Simulation summary

r²SCAN-D4/SMD//B3LYP-D4 run on Si-O bond-breaking step in wet etching of low-k SiCOH (modeled by the Si(CH₃)(OH)₂-OSiH₃ cluster) by aqueous HF₂⁻, 6 extra explicit H2O, [etchant] = 1 M, associative pathway (remark: this method missed its lab check; the change with temperature is unreliable) finished: log10 of the pseudo-first-order Eyring rate constant per bond in s⁻¹ at 80 °C and 1 mol/L etchant = 2.6
r2SCAN run on C-type yttrium oxide, F(O)-Al(Y) associate, charge 0, C1 symmetry, atom: the defect's F, with 3 Y and 1 O as neighbours finished: maximum eigenvalue of the atom's 3×3 on-site Hessian block (all other atoms frozen) = 11.0 eV/Å², on-site IFC (intermediate axis, other atoms fixed) = 5.20 eV/Å², smallest eigenvalue of the on-site force-constant matrix with all other atoms held fixed = 2.94 eV/Å²
RPBE run on near-interface oxygen vacancy in a-HfO₂/a-SiO₂, structural model 2, 1.2 Å into the amorphous SiO2 from interface 1, total charge 0, reaction: Si-Si + H2O → Si-OH + H-Si (remark: one path at one site in one model; not checked against measurements) finished: forward activation energy = 2.33 eV, E_a,rev = 1.84 eV, reaction energy (negative = exothermic) = 0.49 eV
harmonic transition-state theory on RPBE//rev-vdW-DF2 run on reaction SiH3N(CH3)2* → N(CH3)2* + SiH3* on Co/Si-terminated CoSi(100) precovered with 3.4 N(CH3)2 per nm², simulation cell of 1.17 nm² in the surface plane (remark: the layer rearranges into a higher form than its reference, and a lower one may exist; it may split as it lands; the barrier may be too high, as the path starts above the reactants' lowest state; may be too fast, as any rise to the separated fragments isn't counted; the reactant is unbound in this method, so this means little) finished: log₁₀ of the forward rate constant k_f (s⁻¹) at 200 °C = -4.2, log₁₀ of the forward rate constant k_f (s⁻¹) at 300 °C = -1.2, log₁₀ of the forward rate constant k_f (s⁻¹) at 400 °C = 0.8
HISS run on an O vacancy near the interface of nitrided SiO2 on Si(001), 5.4 Å into the amorphous SiO2 from interface 1, at a site bonded to 2 Si (remark: one site in one model; shallow levels aren't counted) finished: thermodynamically stable charge state across the entire band gap of Si = 0.00 e
HSE06 on r²SCAN geometries run on amorphous In-Zn oxide (In:Zn = 2:1), O atom (bonded to 4 In; 2.75 Å from the defect) at an O vacancy holding one H (charge +1; as H on metal; the missing O was bonded to 4 In; nearest metals In at 1.9 Å, In at 2.1 Å, In at 2.4 Å, In at 2.6 Å and In at 3.3 Å) (remark: such values missed their lab check; a learned potential made the glass) finished: nuclear quadrupole coupling constant C_Q of ¹⁷O = -2.28 MHz
r²SCAN+rVV10 run on Ru(0001), with a quarter layer of O in hcp hollows (2×2), band of the C-H stretch of CH3 bonded to three Ru (the higher in wavenumber of 2 such; one mode per cell) at the reacting site after the step AlMe3 → AlMe2* + Me*, lateral cell size 1.0 nm² (remark: such values missed their lab check in r2SCAN+rVV10; the product may have lower forms) finished: wave number (harmonic) = 3006 cm⁻¹, anharmonic frequency (Morse estimate) = 2873 cm⁻¹, harmonic band position after H → D exchange = 2184 cm⁻¹
r²SCAN with semicore states run on a-GaZnO (Ga:Zn = 2:1), O atom (bonded to 2 Ga and 1 Zn at 1.80 to 2.10 Å) (the lower in coupling of 2 such), undefected host, quenched structure no. 7 (remark: such values missed their lab check; a learned potential made the glass; the sign means little, as η is near 1) finished: nuclear quadrupole coupling constant C_Q of ¹⁷O = -4.86 MHz
HSE06 run on oxygen interstitial near the heterointerface of an amorphous HfO₂ film on amorphous InGa₃Zn₂O₈, 2.5 Å into the amorphous HfO2 from interface 1, bonded to 2 Hf + 1 O at charge +2, bonded to 3 Hf + 1 Zn at charge -2, Fermi level at the VBM of amorphous InGa3Zn2O8, against O2 molecules (remark: one site in one model; includes a wider rearrangement of the stack; the defect moves or rebonds away from this site; not checked against measurements) finished: defect formation energy E_f for q = -2 = 5.82 eV
PBEsol run on Al (Fm-3m), randomly placed Nb atoms on Al sites, 12.0 per 100 lattice sites finished: mass per unit volume = 3.57 g/cm^3, ΔV/V_0 vs. the defect-free crystal with equal site count (uncertainty ≥ 0.5 percentage points) = 0.1 %
LDA on r²SCAN+rVV10 geometries run on bulk layered hexagonal (P63/mmc) ZnO (remark: not checked against measurements) finished: ΔE vs. bulk WZ (P63mc) = 123.7 meV per cation
HSE06 on r²SCAN+rVV10 geometries run on Zn₀.₆₇Mg₀.₃₃O, layered hexagonal, buckling suppressed by constraint, Al dopant on 8.33% and compensating V_cation on 4.17% of cation sites, zero external stress, random alloy modelled by one Zn₂₆Mg₁₆Al₄O₄₈ SQS (remark: not checked against measurements) finished: total energy difference with respect to the wurtzite phase = 25.7 meV per formula unit
transition-state theory on PBEsol run on a single Cr adatom at a B step (with a triangular microfacet) of Hf(0001) (remark: the same calculation in r2SCAN+rVV10 missed its lab check on barriers; the prefactor is assumed, and may be tenfold off) finished: rate constant k(25 °C) per path for descent of the step by the exchange mechanism = 21000 s⁻¹, rate constant k(100 °C) per path for descent of the step by the exchange mechanism = 820000 s⁻¹, rate constant k(250 °C) per path for descent of the step by the exchange mechanism = 5.4e+07 s⁻¹, rate constant k(400 °C) per path for descent of the step by the exchange mechanism = 5.5e+08 s⁻¹
LDA on r²SCAN+rVV10 geometries run on a shorted capacitor of wurtzite Al0.67Sc0.33N (0001) between Ir-ended IrAl(001) electrodes, 8 cation planes thick, ordered alloy with zigzag chains of the rarer cation, CsCl-type IrAl strained to fit the film, abrupt single-domain model, polarized from bottom to top, with one N moved from the film's outermost layer into the electrode at the bottom interface, one per 83 Å², neutral cell (remark: not checked against measurements; the electrode is strained by up to 5.7%) finished: N transfer energy from the film into the electrode = 3.06 eV
PBEsol on HSE06 geometries run on HfZrO4 (Pc), Co on Hf's site, polar orthorhombic phase, Hf and Zr in alternate (001) planes, charge -3, spin 1, about C1 symmetry, nucleus: O with 2 Zr at 1.97 to 2.04 Å, 1 Co at 2.02 Å and 1 Hf at 2.88 Å, 2.02 Å from the atom with the most spin (remark: the sign means little, as η is near 1) finished: ¹⁷O quadrupolar coupling constant C_Q = -2.05 MHz
r2SCAN run on monoclinic hafnium oxide (P2₁/c, No. 14), Ta(Hf)-Sn(Hf) associate, in the q = -1 charge state finished: q_Bader(O) averaged over 2 atoms 3.1 Å from the defect center = -1.29 e, QTAIM charge of a single Hf atom 3.2 Å away from the defect centre = 2.64 e, net Bader charge of one oxygen atom located 3.3 Å from the center of the defect, for the lower-valued of 2 kinds of site there = -1.34 e, Bader charge on a single O atom at 3.3 Å from the defect centre, the higher of 2 distinct values there = -1.27 e, QTAIM charge of a single O atom 3.9 Å away from the defect centre = -1.34 e, QTAIM charge of a single Hf atom 3.9 Å away from the defect centre = 2.62 e
r2SCAN run on As dangling bond (back-bonds to one As, one Ga and one In) near Al₂O₃ on In₀.₅Ga₀.₅As(001) with an As-terminated surface, 1.4 Å into the In0.5Ga0.5As from interface 2, the lower As-terminated (001) face of In0.5Ga0.5As against Al2O3, total charge 0, reaction: among the atoms of As• + H2S, a step that forms As-S (remark: one path at one site in one model; the start was held apart, and is no minimum; not checked against measurements) finished: E_IS − E(DB⁰) − E(H₂S, gas) = -0.18 eV
HSE06 on r²SCAN+rVV10 geometries run on Y/V co-substituted anatase TiO₂ with 1 Y and 1 V on the Ti sublattice per 16 f.u., lowest-energy configuration found, zero stress (remark: the same calculation in r2SCAN+rVV10 missed its lab check; the rutile cell can't hold a distortion that may lower it; these methods wrongly put other TiO2 phases below rutile) finished: E_rel (rutile reference) = -84.9 meV per formula unit
PBEsol at r²SCAN's lattice run on gallium arsenide, V(As)-N(As) associate, charge +3, Cs symmetry, local vibrational mode: the highest of 3, mainly a stretch of Ga-N finished: harmonic vibrational frequency (64-site supercell, single k-point) = 526 cm⁻¹
r²SCAN ΔSCF run on amorphous InGaZnO4 of low density (4.75 g/cm³), Ga atom (neighbours O at 1.83, 1.83 and 1.85 Å; H at 1.62 Å; nearest metal Ga at 2.97 Å; 1.62 Å from the defect) at an O vacancy holding two H (charge 0; as two H on metals; the missing O was bonded to 1 In and 3 Zn; nearest metals Zn at 1.8 Å, In at 1.9 Å, Zn at 2.0 Å, Zn at 3.2 Å and Zn at 3.2 Å) (remark: not checked against measurements; a learned potential made the glass; includes a lasting rearrangement of the glass) finished: Ga 2p core-level shift (CLS) from the mean Ga binding energy in the pristine film = 0.07 eV
rev-vdW-DF2 run on amorphous SiO₂ slab bearing 4.1 OH per square nanometer of surface, band of the antisymmetric C-H stretch of CH3 bonded to C (2 modes per cell) at the reacting site after the step (O)2Hf(NEtMe)2* + H2O → (O)2Hf(NEtMe)(OH)* + HNEtMe (earlier: Hf(NEtMe)4 binds at O-H and loses NEtMe as HNEtMe, then the grafted group loses NEtMe as HNEtMe to another O-H), lateral cell size 1.5 nm² (remark: not checked against measurements; one small patch, and a learned potential made the glass; the product may have lower forms) finished: infrared band strength per cell for out-of-plane polarisation = 5.3 km/mol
r²SCAN+rVV10 run on perovskite BaZrO3 with 2 La for Ba and 1 Ba vacancy in 8 formula units, lowest arrangement found, stress-free, space group Pm (remark: not checked against measurements) finished: ⟨La–X⟩ bond length = 2.681 angstrom, min. La bond length = 2.487 angstrom, La effective coordination number = 9.3, largest deviation of La from its ideal lattice site = 0.18 angstrom, ⟨Ba–X⟩ bond length = 2.881 angstrom, min. Ba bond length = 2.662 angstrom
HSE06+D3(BJ)//r²SCAN+rVV10 run on single Mg adatom on Cl-terminated Si(111) (one Cl per surface Si atom) (remark: the same calculation in r2SCAN+rVV10 missed its lab check on metal adatoms; the adatom is metastable, as it's lower once it enters or rearranges the surface; the program warned about an electronic state) finished: energy of adsorption from the free atom (negative for stable adsorption) = -0.882 eV
LAK on r²SCAN geometries run on amorphous In-Ga-Zn oxide (In:Ga:Zn = 3:2:1), In atom (bonded to 5 O at 2.06 to 2.27 Å), defect-free, quenched sample 8 (remark: such values missed their lab check, which had only other elements; a learned potential made the glass) finished: ¹¹⁵In quadrupolar coupling constant C_Q = 374 MHz
RPBE run on Ta adatom on Os(0001) (remark: the same calculation in r2SCAN+rVV10 missed its lab check on metal adatoms) finished: energy of adsorption from the free atom (negative for stable adsorption) = -7.375 eV
CCSD(T)//ωB97X-D3(BJ) run on the gas-phase dissociative ionization e⁻ + TaCl5(OH2) → TaCl5 + H2O⁺ + 2 e⁻ (remark: not checked against measurements) finished: thermodynamic threshold energy at 0 K = 13.28 eV
r²SCAN+rVV10//rev-vdW-DF2 run on the reaction AlH(CH3)2* → AlH(CH3)* + CH3* on Al-terminated γ-TiAl(110) precovered with 17.5 Al per nm², 1.37 nm² cell (remark: the same calculation in rev-vdW-DF2 missed its lab check on clean surfaces' barriers; an adsorbed state may be short-lived; the barrier may be far too high, as the top wasn't joined to the reactant; no saddle, as the path falls straight to the products; the slab's lower magnetic state isn't used) finished: top of the proposed energy profile, referenced to the adsorbed reactant = 0.32 eV
harmonic transition-state theory on r²SCAN+rVV10//rev-vdW-DF2 run on Mo(C₆H₆)(ads) → Mo(ads) + C₆H₆(ads) on Mo(110) (remark: the same calculation in rev-vdW-DF2 missed its lab check on barriers; an adsorbate's ring lies on the surface, and has nearly left its metal) finished: log₁₀ of the forward rate constant k_f (s⁻¹) at 200 °C = 8.1, log₁₀ of the forward rate constant k_f (s⁻¹) at 300 °C = 9.0, log₁₀ of the forward rate constant k_f (s⁻¹) at 400 °C = 9.6
r²SCAN+rVV10 run on single Pb atom on unsupported 1H-phase WS₂ monolayer with one substitutional O at an upper-face S site (remark: not checked against measurements; assumes that the spin changes freely) finished: penetration barrier from above, relative to the landing site = 8.09 eV, out-of-plane diffusion barrier across the sheet from the bottom side, from the landing site = 7.98 eV
HSE06 run on h-boron nitride (P6₃/mmc, No. 194), Si(B)-Be(B) associate, at the measured lattice, charge -1, spin 1/2, about C1 symmetry, nucleus: B with 3 N at 1.40 to 1.47 Å, 2.54 Å from the atom with the most spin (remark: this charge is never the stable one) finished: ¹¹B quadrupolar coupling constant C_Q = 3.74 MHz, electric field gradient asymmetry parameter = 0.24, Voronoi spin population of the atom = 0.012 electrons, p-orbital spin population in the atom's PAW sphere = 0.005 electrons
DD-PBE0 run on an O vacancy in amorphous In-Ga-Zn oxide (In:Ga:Zn = 5:1:3), 168-atom sample no. 2 (remark: a learned potential made the glass; not checked against measurements) finished: E_C − ε(+2/0) with each charge state at its lowest-energy site = -0.25 eV
r²SCAN with HSE06 band edges + a polaron self-interaction correction run on monoclinic Al₇BN₈ (Cm, No. 8), point defect Ba(B), alloy with ordered site occupancies (remark: not converged with the cell's size; this method missed its lab check on levels) finished: zero-phonon transition energy for electron capture by the q = 0 defect = 3.88 eV, relaxation energy for electron capture in charge state 0 = 0.78 eV, ⟨ħω⟩ (e⁻ capture, initial q = 0) = 77 meV, Huang–Rhys factor (lower bound) for electron capture in the 0 charge state = 10.2, classical electron capture barrier ΔE_b (initial charge 0) = 3.05 eV, full width at half maximum of the emission band at 300 K for electron capture at charge 0 = 0.61 eV